Crystal & Case & Functional & Remark & Bond dissociation energy at 0 K [eV] \\
\hline
reaction TiCl₃(OSiH₃)(g) → TiCl₃(g) + SiH₃O(g) & - & ωB97M-V//ωB97X-D3(BJ) & not checked against measurements; unsure, as CCSD(T) disagrees & 4.49 \\
the gas-phase dissociation SnCl(OMe) → SnCl + OCH3 & - & CCSD(T)//ωB97X-D3(BJ) & not checked against measurements & 3.53 \\
gas-phase dissociation AlMe3(NH3) → AlMe3 + NH3 & - & B2GP-PLYP-D3(BJ)//ωB97X-D3(BJ) & not checked against measurements & 0.98 \\
gas-phase dissociation SnPhCl3 → SnPhCl2 + Cl & - & B2GP-PLYP-D3(BJ)//ωB97X-D3(BJ) & not checked against measurements & 3.70 \\
Ir(O)H₂ → IrH₂ + O (gas phase) & - & CCSD(T)//ωB97X-D3(BJ) & not checked against measurements; some of this molecule's thresholds have a large triples correction & 4.51 \\
gas-phase dissociation Ge(OH)(acac) → Ge(acac) + OH & acac: acetylacetonato & ωB97M-V//ωB97X-D3(BJ) & not checked against measurements & 4.45 \\
(COF)₂ → CFCFO + O (gas phase) & parent molecule: oxalyl fluoride & ωB97M-V//ωB97X-D3(BJ) & not checked against measurements; a ground state's spin is unsure & 7.68 \\
gas-phase dissociation 2-C4F8 → CF3CFCF + CF3 & parent molecule: (E)-octafluoro-2-butene & r2SCAN-D4//ωB97X-D3(BJ) & not checked against measurements & 4.08 \\